compound, symmetry, case, theory, remark, result
Sc5Si3, P6_3/mcm, "Lu dopant on a Sc site (15-fold site), on 1 of 30 sublattice sites", optB88-vdW, -, density of states N(E) averaged over approximately EF ± 0.4 eV 0.682 states/eV per atom
Sc2Pd2Pb, P4/mbm, -, DFT-LDA, -, density of states N(E) averaged over approximately EF ± 0.4 eV 0.531 states/eV per atom
IrGa2, P-62m, "In dopant on a Ga site (12-fold site), on 1 of 18 sublattice sites", r2SCAN+SOC, -, density of states N(E) averaged over approximately EF ± 0.4 eV 0.281 states/eV per atom
CaPd2P2, P2/m, -, r2SCAN+SOC, -, density of states N(E) averaged over approximately EF ± 0.4 eV 0.340 states/eV per atom
ZrNi4Ga, F-43m, "neutral missing Zr atom, calculated in a cell of 24 atoms", r2SCAN+SOC, -, density of states N(E) averaged over approximately EF ± 0.4 eV 0.764 states/eV per atom
Fe2Co, P-3m1, -, vdW-DF2, -, density of states N(E) averaged over approximately EF ± 0.4 eV 0.730 states/eV per atom; spin polarization around the Fermi energy -45.22 %; largest on-site spin moment 2.522 μ_B
Y3Au5, P-62m, -, WC, -, density of states N(E) averaged over approximately EF ± 0.4 eV 0.608 states/eV per atom
TiNb2Ge2, P4/mbm, -, r²SCAN, -, density of states N(E) averaged over approximately EF ± 0.4 eV 0.382 states/eV per atom
MgNiIn, Pnma, -, DFT-LDA, -, density of states N(E) averaged over approximately EF ± 0.4 eV 0.484 states/eV per atom
FeCoSi, P-62m, "neutral Fe-on-Co antisite, 27-atom cell", r2SCAN+rVV10, -, density of states N(E) averaged over approximately EF ± 0.4 eV 0.497 states/eV per atom; spin polarization around the Fermi energy -57.89 %; net μ_spin per cell 28.93 μ_B; largest on-site spin moment 2.675 μ_B
HfNi2As2, P-3m1, -, v2-sregTM, -, density of states N(E) averaged over approximately EF ± 0.4 eV 0.608 states/eV per atom
Pt2Al3, P-3m1, "Sn dopant on an Al site (11-fold site), on 1 of 27 sublattice sites", rev-vdW-DF2, -, density of states N(E) averaged over approximately EF ± 0.4 eV 0.185 states/eV per atom
Sc2RhZn, Fm-3m, "neutral missing Rh atom, calculated in a cell of 32 atoms", DFT-LDA, -, density of states N(E) averaged over approximately EF ± 0.4 eV 0.670 states/eV per atom
Ag2AuSn, Cmcm, -, r2SCAN+SOC, -, density of states N(E) averaged over approximately EF ± 0.4 eV 0.312 states/eV per atom
SrRh2P2, I4/mmm, "neutral P-on-Rh antisite, calculated in a cell of 25 atoms", GGA-PBEsol, -, density of states N(E) averaged over approximately EF ± 0.4 eV 0.485 states/eV per atom
CaCu8As4, I4/m, -, DFT-LDA, -, density of states N(E) averaged over approximately EF ± 0.4 eV 0.303 states/eV per atom
Mn2FeGeN, I4/mcm, -, r²SCAN, "doubtful: a missing or small moment may come from starting with too little spin, or none", density of states N(E) averaged over approximately EF ± 0.4 eV 0.844 states/eV per atom
Ru2NiCuAl2, P4mm, -, HSEsol, -, density of states N(E) averaged over approximately EF ± 0.4 eV 0.619 states/eV per atom
Nb8Mn5Fe3, Pm-3m, -, DFT-LDA, -, density of states N(E) averaged over approximately EF ± 0.4 eV 0.912 states/eV per atom; spin polarization around the Fermi energy 24.31 %; largest on-site spin moment 0.876 μ_B
AuCu3Sn4, P-3m1, "neutral Cu vacancy (site 3 of 4), 48-atom cell", GGA-PBEsol, -, density of states N(E) averaged over approximately EF ± 0.4 eV 0.347 states/eV per atom
BaLa2Co, P-3m1, -, r²SCAN, -, density of states N(E) averaged over approximately EF ± 0.4 eV 1.010 states/eV per atom; G_VRH 6.92 GPa; Young's modulus (Voigt–Reuss–Hill average) 18.69 GPa; single-crystal elastic constant C11 40.05 GPa; single-crystal elastic constant C12 21.46 GPa; single-crystal elastic constant C13 10.74 GPa
Sc2V2GeSi, P4mm, "neutral Sc vacancy (9-fold site), 24-atom cell", GGA-PBEsol, -, density of states N(E) averaged over approximately EF ± 0.4 eV 0.803 states/eV per atom; largest on-site spin moment 0.000 μ_B
PbNbO3, Pm-3m, -, rSCAN, -, density of states N(E) averaged over approximately EF ± 0.4 eV 0.356 states/eV per atom
Sn3Ge4C, P3m1, -, HSE, -, density of states N(E) averaged over approximately EF ± 0.4 eV 0.097 states/eV per atom
ScCu4ZnAl2, P4/mmm, -, r2SCAN+rVV10+SOC, -, density of states N(E) averaged over approximately EF ± 0.4 eV 0.357 states/eV per atom
TaRhNi2, Amm2, -, N12, -, density of states N(E) averaged over approximately EF ± 0.4 eV 0.483 states/eV per atom
SrPd3P, C2/m, "Au substituting for Pd (12-fold site), 1 in 18", r2SCAN-L, -, density of states N(E) averaged over approximately EF ± 0.4 eV 0.407 states/eV per atom
Sr2Pt3ZnGe4, P-4m2, "Co dopant on a Pt site (4-fold site), x_Co = 6.67%", r2SCAN+rVV10+SOC, -, density of states N(E) averaged over approximately EF ± 0.4 eV 0.414 states/eV per atom
MgPd2Zn, Immm, -, HSE, -, density of states N(E) averaged over approximately EF ± 0.4 eV 0.203 states/eV per atom
IrRh6Zn, P4/mmm, "neutral Ir-on-Zn antisite, 32-atom cell", OFR2, -, density of states N(E) averaged over approximately EF ± 0.4 eV 1.092 states/eV per atom
Ca2Au3Zn4Sn, P-4m2, "neutral missing Ca atom, calculated in a cell of 30 atoms", HSE, -, density of states N(E) averaged over approximately EF ± 0.4 eV 0.331 states/eV per atom
Au2Cu3, R-3m, "neutral missing Au atom, calculated in a cell of 35 atoms", r2SCAN+SOC, -, density of states N(E) averaged over approximately EF ± 0.4 eV 0.281 states/eV per atom